Computed values

| crystal | space group | case | theory | remark | result |
|---|---|---|---|---|---|
| Ti₂Ru₄PtAl₃ | Cm, monoclinic | Ga_Al defect (next to 3 Al, 8 Ru and 3 Ti), 1 in 9 | r2SCAN+SOC | - | D(E) averaged from about 0.4 eV below to about 0.4 eV above E_F 0.338 states/eV per atom |
| Ga₃Al₅P₅As₃ | Cm, monoclinic | V_P⁰ defect (site 1 of 5), 32-atom cell | r2SCAN meta-GGA | - | average nearest-neighbor outward relaxation at the defect site -0.101 Å; maximum host-atom displacement Δr_max 0.458 Å |
| Hg₂Zn₂S₃Te(112̄0) | P3m1, trigonal | 8.1 Å film | HISS | doubtful: it includes the strain energy of another functional's geometry | surface energy 0.09 J/m² |
| Ag9Cu | P4/mmm | - | PET-OMAD-S (machine-learned potential) | - | lowest zone-center optical phonon frequency (negative if imaginary) 38.45 cm⁻¹ |